First-principles data

When LiNbO<sub>2</sub> (lithium niobite) (space group P6<sub>3</sub>/mmc, No. 194) (under uniaxial strain of -1% in the [11-20] direction) is calculated with AM05, the ⟨ε<sub>∞</sub>⟩ is 8.473 and the polarization-averaged long-wavelength refractive index is 2.911.

When NiZn8 (space group I4/mmm) is calculated with PET-OMat-S (machine-learned potential), the average volume per atom is 14 Å^3/atom.

We ran DFT-r2SCAN on AgCu2Sn (space group Ama2) and found that its cell parameter a is 4.386 Å, its b-axis length is 10.04 Å, its unit-cell parameter c is 5.740 Å, its density is 9.297 g/cm³ and its average nearest-neighbor distance is 2.665 Å.

When SrAg2Si2 (space group I4/mmm) (on the lattice of SrAg2Zn2) is calculated with WC, the calculated band gap is 0.0 eV.

We ran HSE12s on HfSeTe (space group P3m1, No. 156) ((0001)-plane biaxial strain: +3%, cell clamped out of plane) and found that its calculated lowest direct band-gap energy E<sub>dir</sub> is 1.518 eV.

When LaHfNi2Ge2 (space group P-3m1) (on the lattice of LaTiNi2Ge2) is calculated with DFT-r2SCAN, the DOS within ~0.2 eV of E<sub>F</sub> is 0.493 states/eV per atom, the polarization-averaged intraband plasma energy is 3.582 eV, the ω<sub>p</sub> (basal plane) is 3.524 eV, the Drude plasma frequency for light polarized along c is 3.697 eV, the direction-averaged ρλ is 17.90 10⁻¹⁶ Ω m² and the basal-plane resistivity scaling figure of merit (ρ<sub>0λ</sub>) is 18.85 10⁻¹⁶ Ω m².

We ran r2SCAN+rVV10 on MnTi<sub>3</sub>Mo<sub>2</sub> (space group R-3m, No. 166) and found that its average volume per atom is 15 Å^3/atom.

We ran DFT (LDA) on Al<sub>4</sub>ZnCdO<sub>8</sub> (space group R3m, No. 160) and found that its calculated band gap is 2.4 eV.